Simulation summary

Calculations on Hf₃TiN (space group Pm3̄m) with DFT-PBEsol yield a formation enthalpy of -0.76 eV per atom.

Calculations on BaMo2O4 (space group Imma) with BEEF-vdW yield a net spin moment of 0.00 μ_B/atom.